Computed values

## Cd3AsBr3 in #6
DFT-HSE06 results
calculated electronic band gap: 1.73 eV

## SnSr2S4 in #40
DD-RSH-CAM with spin-orbit coupling results
calculated electronic band gap: 4.28 eV